| Crystal | System | Method | Remark | Initial-state zinc 1s core-electron binding energy minus its mean value in the film without defects [eV] | ΔE_B(Zn 1s, initial state) with respect to the same site in the defect-free cell [eV] |
|---|---|---|---|---|---|
| amorphous InGaZnO4 of low density (5.24 g/cm³) | Zn atom (bonded to 3 O; to 4 O without the defect; 3.83 Å from the defect) at an O vacancy (charge 0; the missing O was bonded to 1 In and 2 Zn; nearest metals Zn at 1.6 Å, In at 1.8 Å, Zn at 2.1 Å, Zn at 3.8 Å and In at 4.0 Å) | DFT-r2SCAN | not checked against measurements; a learned potential made the glass; with the core hole its sign may differ | 0.49 | 0.49 |